First-principles data

| formula | symmetry | system | method | result |
|---|---|---|---|---|
| HfWN2 | P3m1 | on the lattice of TiWN2 | GGA-PBEsol | ⟨dNN⟩ 1.924 angstrom; avg. NN distance at the Hf site (4 neighbors) 1.989 angstrom |
| WSbI | P-6m2 | on the lattice of WBiI | rev-vdW-DF2 | ⟨dNN⟩ 2.824 angstrom; avg. NN distance at the Sb site (3 neighbors) 2.813 angstrom |
| YScSi2O7 | C2 | under biaxial strain of +3% in the (010) plane, other dimensions fixed | GGA-PBEsol | ⟨dNN⟩ 1.749 angstrom; minimum first-shell coordination distance d_min of Y 2.247 angstrom; longest Y bond length in the first coordination shell 2.452 angstrom |
| AgGaSSe | - | two-dimensional structure, in the unit cell of InGaSSe | GGA-PBEsol | ⟨dNN⟩ 2.385 angstrom; thickness d from the bottommost to the topmost atom 4.357 angstrom; avg. NN distance at the Ag site (4 neighbors) 2.346 angstrom |